Calculated properties

MgPd₅Ag₄ (space group P4/mmm, tetragonal) | DFT-PBEsol | heat of formation -0.17 eV atom⁻¹
ZnTe (space group P6422), Sn substituting for Te, 1 in 12 | DFT-HSE06 (remark: doubtful) | net spin magnetic moment per cell 0.500 μ_B | maximum atom-resolved spin moment 0.076 μ_B
Fe₂Al (space group I4/mmm, tetragonal) | HISS | calculated band gap Eg 0.00 eV
Y₂RhSi₂ (space group C2/m, monoclinic) | DFT-r2SCAN | volume per atom 19.7 Å³/atom
Zn3Sn2O7 (space group Cmc21), Cd substituting for Zn (site 2 of 2), 1 in 12 | DFT-r2SCAN (remark: doubtful: the cell isn't fully relaxed) | energy of substitution 0.81 eV
IrSnS4 (space group P2/m) | HSE06+D3(BJ) (remark: doubtful: the cells may differ in a second way, such as a distortion that only some of them made, so their differences needn't come from the stated change) | calculated band gap Eg 0.00 eV
ZrVAg (space group P4/nmm, tetragonal) | DFT-r2SCAN | volume per atom 17.8 Å³/atom
MgYPd₄Sn₂ (space group R3̄m, rhombohedral), (112̄0) surface, film 11.5 angstroms in thickness | DFT-r2SCAN | workfunction 3.85 eV
Sn₂GeSe₃ (space group P3m1, trigonal), (112̄0) surface, film 6.2 angstroms in thickness | DFT-HSE06 | IP 4.92 eV
Mo₂SSeTe₂ (space group Pm, monoclinic), neutral sulfur-on-molybdenum antisite (S_Mo) (next to 1 S, 1 Se and 4 Te), supercell size: 36 atoms | DFT-HSE06 | calculated gap between the highest occupied and lowest unoccupied levels 0.446 eV | net spin magnetic moment per cell 0.000 μ_B | maximum atom-resolved spin moment 0.279 μ_B
Sn₂GeTe₂Se₂ (space group C2/m, monoclinic) | DFT-r2SCAN | bulk modulus B0 46 GPa
PdNiAuIn₂ (space group P3m1, trigonal) | MACE-MPA-0 (machine-learned potential) (remark: without LO-TO splitting) | ω_max(Γ) 196 cm-1
Zn₈S₃Se₃Te₂ (space group P3m1, trigonal), antimony incorporated on the tellurium sublattice (Sb_Te) (site 1 of 2), 1 out of 6 | DFT-HSE06 | calculated max. energy gap near EF 0.626 eV | calculated gap between the highest occupied and lowest unoccupied levels 0.000 eV
AgOF, film, in (010) orientation,, ca. 10 Å thick, in the ordered crystal's own setting | vdW-DF-cx (remark: doubtful: the cell's symmetry or starting geometry may have kept it from a lower structure) | IP 5.55 eV
K₂SO₃ (space group P3̄m1, trigonal), barium incorporated on the potassium sublattice (Ba_K) (site 3 of 3), 1 out of 12 | HISS (remark: doubtful: the cell's symmetry or starting geometry may have kept it from a lower structure) | calculated max. energy gap near EF 5.850 eV | calculated gap between the highest occupied and lowest unoccupied levels 0.000 eV
CuTa₂O₆ (space group P1̄, triclinic), (100) surface, film 14.6 angstroms in thickness | r2SCAN+rVV10 (remark: not the ground state; doubtful: it includes the strain energy of another functional's geometry) | surface energy 1.11 J/m²